At the HSE06 level, Li3Ga3N4 (R3m, rhombohedral) shows a computed electronic band gap of 2.9 eV.

At the HSE06 level, BePdI4 (Ibam) shows a computed electronic band gap of 2.1 eV.